DFT results

orthorhombic TaMn2Co3 (No. 65), (010) face, 6.2-Å-thick slab by PBEsol → mean distance to the nearest neighbour 2.424 Å, distance between the film's outermost nuclei 4.119 Å, shortest distance between two atoms 2.334 Å